Computed values

CsNaReH9 in Pnma / r2SCAN shifted to the HSE06 gap / energy at which direct absorption first reaches 1 per micrometre: 6.42 eV / computed blueshift of the absorption onset from the bandgap: 0.17 eV / energy at which direct absorption first reaches 10 per micrometre: 6.77 eV / α_direct at λ = 589 nm: 0.00 per μm / photovoltaic efficiency limit of a 0.5 μm film from direct optical transitions: 0.0 %
CrCl3·6H2O in No. 15 / r2SCAN+U+rVV10 / ΔH_f: -1.19 eV atom⁻¹ [measured: formation enthalpy -2430 kJ/mol for CrCl3(H2O)6 ([Cr(H2O)4Cl2]Cl·2H2O isomer, 298 K)]
ZrPd14In in No. 123 / r²SCAN / number of 4d electrons per zirconium atom in filled states: 2.7 / E_F-referenced center of mass of the occupied Zr 4d partial DOS: -3.25 eV / number of 4d electrons per palladium atom in filled states: 9.3 / E_F-referenced center of mass of the occupied Pd 4d partial DOS: -2.58 eV / number of 5s electrons per indium atom in filled states: 1.1 / E_F-referenced center of mass of the occupied In 5s partial DOS: -6.54 eV
TlAg2IrCl6 in No. 148 / r2SCAN+rVV10 / in-plane (ab) electron effective mass: 0.96 m_0 / effective electron mass in the c direction: 1.0 m_0
KHICl in No. 6 / r2SCAN+rVV10 / magnitude of the H quadrupole coupling constant: 0.107 MHz / highest ν_NQR(H): 0.081 MHz / EFG tensor eigenvalue V_zz for I: 12.8 ×10²¹ V/m² / EFG asymmetry (I): 0.08 / magnitude of the I quadrupole coupling constant: 213 MHz / highest ν_NQR(I): 63.8 MHz
BaAg4Ge in No. 63 / r²SCAN / CIELAB lightness: 80 / a* (CIELAB colour): 1 / b* value: 4 / C* value in CIELAB color space: 4
V2CrGa in No. 40 / r²SCAN / ΔH_f: -0.17 eV atom⁻¹
Y5RhTe4 in No. 139 / r2SCAN+rVV10 / avg. Bader vol. (Y): 17.0 Å³ / avg. Bader vol. (Rh): 35.4 Å³ / avg. Bader vol. (Te): 39.6 Å³
Pd4ZnAl in No. 62 / r²SCAN / density of electronic states at ε_F: 0.35 per eV per atom
ordered Sr0.5Ca2.5P2 in No. 12 / r2SCAN+rVV10 / C44: 30.3 GPa / C55: 7.4 GPa / C66: 36.5 GPa / C15: -2.5 GPa / C25: -0.6 GPa / C35: -2.0 GPa
Na2InPuF8 in No. 47 / r²SCAN / distance between the nearest indium and fluorine atoms: 2.18 Å / distance between the nearest sodium and fluorine atoms: 2.34 Å / distance between the nearest plutonium and fluorine atoms: 2.35 Å
Y4AuC2S in No. 187 / r²SCAN / bulk resistivity times mean free path along the axis where the product is largest: 89.9 ×10⁻¹⁶ Ω m²
Rb3Ca2PbBr9 in No. 164 / r2SCAN+rVV10 / m* of holes parallel to the (001) plane: 4.0 m_0 / hole effective mass along c: 14 m_0
CsCl-type TbTl / r²SCAN / Fermi-level DOS projected onto Tb 5d orbitals (per eV per Tb atom): 0.99 / Fermi-level DOS projected onto Tl 6s orbitals (per eV per Tl atom): 0.055 / Fermi-level DOS projected onto Tl 6p orbitals (per eV per Tl atom): 0.26
BaSrAl in No. 107 / r²SCAN / Fermi-level DOS projected onto Ba 5d orbitals (per eV per Ba atom): 0.64 / Fermi-level DOS projected onto Sr 4d orbitals (per eV per Sr atom): 0.43 / Fermi-level DOS projected onto Al 3p orbitals (per eV per Al atom): 0.64
Mo8Ga40C in No. 148 / r²SCAN / distance between the nearest gallium and carbon atoms: 2.35 Å / distance between the nearest molybdenum and gallium atoms: 2.54 Å / nearest-neighbour spacing d(Ga–Ga): 2.71 Å
BaNiRhZn in No. 160 / r²SCAN / density of electronic states at ε_F: 0.55 per eV per atom
Na2ZnSn2S6 in No. 43 / r2SCAN+rVV10 / electron effective mass m_n* (density of states): 0.32 m_0 / effective density of states in the conduction band at 300 K: 4.6e+18 cm⁻³ / splitting between the lowest and second-lowest conduction bands: 0.50 eV / m_h*: 2.4 m_0 / m_dh*: 3.8 m_0 / valence band effective density of states N_v at 300 K: 1.8e+20 cm⁻³
Cs3Pu2Cl8 in No. 2 / r2SCAN+U / magnitude of the spin contribution to the plutonium magnetic moment in the presence of SOC: 4.94 μ_B / net spin magnetic moment including spin–orbit interaction: 10.73 μB per formula unit
Ti2Ta4C3S3 in No. 15 / r²SCAN / number of 3d electrons per titanium atom in filled states: 2.9 / E_F-referenced center of mass of the occupied Ti 3d partial DOS: -3.38 eV / number of 5d electrons per tantalum atom in filled states: 3.9 / E_F-referenced center of mass of the occupied Ta 5d partial DOS: -4.47 eV / number of 2p electrons per carbon atom in filled states: 3.3 / E_F-referenced center of mass of the occupied C 2p partial DOS: -5.01 eV
PuH2Cl8 in No. 2 / HSE / computed lowest direct bandgap: 1.59 eV
Sr2AlSbS5 in No. 36 / r²SCAN / energy above the ground-state hull: 34 meV/atom / atomisation energy per atom: 4.28 eV atom⁻¹ / mass per unit volume: 3.69 g/cm3 / ΔE_f with SOC: -1.551 eV atom⁻¹
Pb2VO2(SeO3)2Cl in P21 / r²SCAN / energy separation between the two highest valence bands: 0.00 eV
Y6Ru5Ga in No. 71 / r²SCAN / Fermi-level DOS projected onto Y 4d orbitals (per eV per Y atom): 0.23 / Fermi-level DOS projected onto Ru 4d orbitals (per eV per Ru atom): 0.30 / Fermi-level DOS projected onto Ga 4s orbitals (per eV per Ga atom): 0.035 / Fermi-level DOS projected onto Ga 4p orbitals (per eV per Ga atom): 0.28